| Formula | System | Theory | Remark | Result |
|---|---|---|---|---|
| hydroxylated α-cristobalite SiO2(101) (single silanols, 4.9 OH/nm²) | O atom (in C9H17HfN2O3; bonded to C and O) of the adsorbed product of the step O-Hf(C5H5)(NMe2)2* + O3 → O-Hf(NMe2)2(C5H5O3)* (earlier: HfCp(NMe2)3 binds at O-H and loses NMe2 as HNMe2), coverage 0.61 per nm² | r2SCAN on r2SCAN+rVV10 geometries | the product may have lower forms; less sure, as electrons probably drifted into a level that the hole pulls down | Bader charge of O (with the core hole, counting its charge) -0.32 e; adsorbate's gain of Bader electrons with the core hole (which overstates the charge transfer) 0.08 |
| underdense amorphous InGaZnO4 of density 4.75 g/cm³ | In atom (neighbours O at 2.04, 2.11, 2.13, 2.16 and 2.20 Å; nearest metal In at 3.18 Å), defect-free, quenched sample 6 | HSE06 ΔSCF on r2SCAN geometries | not checked against measurements; a learned potential made the glass | core-level In 3d binding-energy shift (relative to its element's mean in the defect-free film) -0.05 eV |
| SiF4 adsorbed on Mo(110) precovered with 14.3 Si per nm² | 1.12 nm² cell | rev-vdW-DF2 | this method missed its lab check on clean surfaces | adsorption energy (negative if bound) -0.22 eV; change in adsorption energy from the clean surface (positive if weaker) 0.00 eV |
| H2O adsorbed on Si(100)-(2×1) with one OH and one H per dimer, all OH on the same side of the row | coverage 0.85 per nm², intact | CCSD(T)-corrected RPA+rSE//r2SCAN+rVV10 | not checked against measurements | adsorption energy (negative if bound) -0.62 eV |
| bare Ru(0001) surface | reaction [C6H17N2Si]* + Hf(NEtMe)4 → NEtMe* + [C6H17N2Si]Hf(NEtMe)3* (Hf(NEtMe)4 = tetrakis(ethylmethylamido)hafnium) at a full inhibitor layer of bis(dimethylamino)dimethylsilane (bound by SiMe2(NMe2)2 → SiC6H17N2* + ½ H2; 1.9 per nm²), 1.57 nm² cell | rev-vdW-DF2//r2SCAN+rVV10 | not checked against measurements; from a constrained structure, not a true saddle | transition-state energy (relative to the separated reactants) 2.72 eV; activation barrier (from the adsorbed state) 3.40 eV |
| amorphous In-Ga oxide (In:Ga = 2:1) | O atom (bonded to 2 In and 2 Ga at 1.92 to 2.26 Å), defect-free, quenched sample 2 | r2SCAN with semicore states | such values missed their lab check; a learned potential made the glass | quadrupole coupling C_Q of ¹⁷O 1.77 MHz |
| RhO adsorbed on the Rh(211) surface | - | r2SCAN+rVV10//rev-vdW-DF2 | the same calculation in rev-vdW-DF2 missed its lab check; the slab's lower magnetic state isn't used | formation energy (against Rh(s), H2O(g) and H2(g)) 0.29 eV |
| a-HfO2 with an OH site density of 6.7 sites/nm² | reaction O-[C6H11]* + Ru(EtCp)2 → O-Ru(EtCp)* + [C6H11]EtCp (Ru(EtCp)2 = bis(ethylcyclopentadienyl)ruthenium) at a full inhibitor layer of 3-hexyne (bound by hexyne + H* → C6H11*; 2.5 per nm²), 1.19 nm² cell | r2SCAN+rVV10 | not checked against measurements; one patch of a glass that a learned potential made; the separated products may be too high | reaction energy (from the separated reactants to the separated products) 2.74 eV |